Simulation summary

Formula & Space group & System & Functional & Remark & Specific surface energy [J/m²] \\
\hline
Pt₆Ni₅P & No. 71 & (010) slab, 10.4 Å thick & BEEF-vdW & doubtful: it includes the strain energy of another functional's geometry & 2.08 \\
PtNi3Si4 & P21/m & (001) surface, 11.3 Å film & r2SCAN & - & 1.88 \\
Pb₈Te & No. 139 & (001) slab, 7.5 Å thick & PET-MAD-S 1.6 (machine-learned potential) & - & 0.32 \\
TiNbMo & P3m1 & (11-20) surface, 11.2 Å film & HSE06 & doubtful: it includes the strain energy of another functional's geometry & 2.44 \\
Ca2Ni & Pnma & (010) surface, 7.9 Å film & PBEsol & - & 0.81 \\
Sc6Se5S & C2/m & (010) surface, 17.1 Å film & SevenNet-l3i5 (machine-learned potential) & - & 0.65 \\
SnSi₆C & No. 8 & (010) slab, 5.5 Å thick & HSE06 & doubtful: it includes the strain energy of another functional's geometry & 1.14 \\
Ti₃Se₄ & No. 12 & (110) slab, 10.0 Å thick & PET-OMat-S (machine-learned potential) & - & 0.65 \\
Rb2Cu2HfTe4 & C2/m & (110) surface, 11.9 Å film & PET-OMat-S (machine-learned potential) & - & 0.20 \\
Sc₃IrGa₂Al₃ & No. 189 & (101̄0) slab, 23.0 Å thick & r2SCAN & - & 1.75 \\
Sc₂V₃O₈ & No. 12 & (100) slab, 5.0 Å thick & HSE06 & doubtful: it includes the strain energy of another functional's geometry & 1.67 \\
WAs & No. 109 & (110) slab, 3.5 Å thick & MACE-MPA-0 (machine-learned potential) & - & 1.07 \\
CaIrInGa₂Al & No. 51 & (001) slab, 14.2 Å thick & SevenNet-l3i5 (machine-learned potential) & - & 0.50 \\
CaCu₂Ge & No. 194 & (101̄0) slab, 3.6 Å thick & LDA & doubtful: it includes the strain energy of another functional's geometry & 1.45 \\
Pt2GeSi2 & P21/m & (100) surface, 11.9 Å film & HSE06 & doubtful: it includes the strain energy of another functional's geometry & 1.00 \\
TiTa & P4/nmm & (100) surface, 4.9 Å film & LDA & doubtful: it includes the strain energy of another functional's geometry & 2.23 \\
Au₆Ag₂In & No. 12 & (010) slab, 8.3 Å thick & HSE06 & doubtful: it includes the strain energy of another functional's geometry & 0.90 \\
LaSbP₂ & No. 8 & (010) slab, 11.9 Å thick & PBEsol & doubtful: the cells may differ in a second way, such as a distortion that only some of them made, so their differences needn't come from the stated change & 0.88 \\
YSc₂S₃ & No. 164 & (101̄0) slab, 9.6 Å thick & HSE06 & doubtful: it includes the strain energy of another functional's geometry & 1.11 \\
W2Pt3Pd & Pmm2 & (110) surface, 6.8 Å film & vdW-DF2 & doubtful: it includes the strain energy of another functional's geometry & 1.43 \\
ScZr₄In & No. 65 & (010) slab, 14.1 Å thick & PBEsol & - & 2.00 \\
CdHg₂S₃ & No. 44 & (100) slab, 4.1 Å thick & r2SCAN & - & 0.26 \\
Rh₃Ni₂CuAl₆ & No. 12 & (001) slab, 18.7 Å thick & r2SCAN & - & 1.70 \\
Ta₇Mo & No. 166 & (112̄0) slab, 6.9 Å thick & PET-OMat-S (machine-learned potential) & - & 2.33 \\